Calculated properties

Compound & Case & Method & Remark & Valence band maximum below the vacuum level [eV] \\
\hline
NbOBrI & ultrathin sheet, -0.75% biaxial strain in its plane & PBE0@PBE & - & 6.24 \\
ordered AlSe₀.₅S₀.₅ & ultrathin sheet & hybrid DFT (HSE06) & - & 6.65 \\
CrAsS₄ & ultrathin sheet, +0.75% biaxial strain in its plane & SCAN & not the ground state & 6.42 \\
BiSbSe₃ & ultrathin sheet & DFT (PBE) & - & 5.63 \\
MoW3Se8 & sheet & DFT (r2SCAN) & - & 5.39 \\
cobalt(II) chloride & ultrathin sheet, +1% uniaxial strain along a shortest lattice vector & DFT (r2SCAN) & - & 6.99 \\
ordered InTe₀.₂₅Se₀.₂₅S₀.₅ & ultrathin sheet & HSE06@PBE & doubtful & 6.08 \\
InGaSSe & sheet & r²SCAN+D3(BJ) & - & 6.29 \\
lead(II) selenide & ultrathin sheet, +1.2% biaxial strain in its plane & optB88-vdW & - & 4.84 \\
molybdenum disulphide & ultrathin sheet & revTPSS & - & 5.95 \\
aluminium iodide & ultrathin sheet, +3% biaxial strain in its plane & DFT (PBEsol) & - & 6.41 \\
chromium(III) oxychloride & ultrathin sheet, +0.8% biaxial strain in its plane & revPBE & - & 5.67 \\
Sb3GaSe4Te2 & sheet & HSE06@PBE & doubtful: the k-points may have missed a band edge, or a crossing of bands & 5.42 \\
bismuth(III) telluride & ultrathin sheet & DFT (PBEsol) & - & 5.35 \\
ScGe₂SbSe₅ & ultrathin sheet, -1.5% biaxial strain in its plane & hybrid DFT (HSE06) & doubtful & 4.75 \\
HfSe2 & sheet & DFT (PBE) & - & 5.57 \\